DFT results

| Formula | Space group | Method | Remark | Result |
|---|---|---|---|---|
| Mn₆SiGe | P4/mmm | RPA@PBEsol | doubtful: it includes the strain energy of another functional's geometry | energy of mixing from Mn3Ge and Mn3Si in the Fm-3m structure 13.48 meV/atom |
| Mn₁₂Si₃Ge | Pm3̄m | GGA-PBEsol | doubtful | energy of mixing from Mn3Ge and Mn3Si in the Fm-3m structure 2.564 meV/atom; Poisson's ratio (Hill average) 0.301; longitudinal speed of sound in a polycrystal 6.792 km/s; transverse speed of sound in a polycrystal 3.627 km/s; elastic Debye temperature 543.5 K |